Computed values

clean copper (110) surface, reaction RuO4 → RuO3* + O*, 1.08 nm² cell, gas at 10 Pa by transition-state theory on rev-vdW-DF2//r²SCAN+rVV10 (remark: this method missed its lab check on sticking probabilities) => Arrhenius activation energy at 250 °C, relative to the adsorbed state 0.38 eV, log10(k/s⁻¹) from the adsorbed state at 250 °C 9.2, log10 of the rate constant of the reverse reaction in s⁻¹ at 250 °C 6.2, lg(rf / s⁻¹) per site, reverse reaction excluded, T = 250 °C 4.3
amorphous MoO3 with 4.1 OH/nm² (model of the native oxide on Mo), reaction O-H* + Hf(NMe2)4 → O-Hf(NMe2)3* + HNMe2 (Hf(NMe2)4 = tetrakis(dimethylamido)hafnium) at a full inhibitor layer of bis(dimethylamino)dimethylsilane (bound by SiMe2(NMe2)2 + H* → SiC4H12N* + C2H7N; 2.0 per nm²), 1.46 nm² cell by optB88-vdW//r²SCAN+rVV10 (remark: not checked against measurements; one patch of a glass that a learned potential made) => E(adsorbed products) − E(separated reactants) -2.12 eV, overall reaction energy, separated reactants to separated products -1.05 eV
amorphous HfO2 film surface with an areal OH density of 6.7/nm², reaction Hf(NEtMe)4 → Hf(NEtMe)3* + NEtMe* (Hf(NEtMe)4 = tetrakis(ethylmethylamido)hafnium), 1.19 nm² cell by HSE06-D3(BJ)//r²SCAN+rVV10 (remark: r2SCAN+rVV10 missed its lab check on barriers; one patch of a glass that a learned potential made) => ΔE‡ relative to the separated reactants -0.96 eV
bare TiN(100) surface, reaction [C5H9O2]* + Mo(CO)6 → [C5H9O2]Mo(CO)5* + CO at a full inhibitor layer of pivalic acid (bound by tBuCOOH → C5H9O2* + ½ H2; 3.9 per nm²), less one molecule per cell,, 1.78 nm² cell by optB88-vdW//r²SCAN+rVV10 (remark: not checked against measurements; from a constrained structure, not a true saddle; its electronic state is in doubt) => barrier height measured from the adsorbed state 4.80 eV